First-principles data

Crystal & Space group & Method & Remark & Mean electron mass [m_e] \\
\hline
Bi2BeK2Cs2 & R-3m & PBEsol & - & 0.22 \\
CaSWO6 & P3 & PBEsol & doubtful & 2.53 \\
KAuBr2 & P63/mmc & AM05 & - & 0.58 \\
CaSrNCl & R3m & BLYP+D3(BJ) & - & 0.61 \\
Li2NaInI4 & P2/m & LDA & - & 0.37 \\
TiAs2S6 & R3 & r2SCAN+D3(BJ) & - & 2.10 \\
AuCu2VSe4 & P-42m & BLYP & - & 1.70 \\
CaInAlCl2F4 & C2 & r2SCAN & - & 1.52 \\
TiAg2BeO4 & I-42m & PBEsol+U & - & 0.44 \\
NaLi2BiCl6 & R3 & r2SCAN & - & 1.12 \\
CdSrOSe & P63mc & r2SCAN & - & 0.22 \\
Au4Cs6BrCl & I4/mmm & rMS-RPBEl & - & 0.55 \\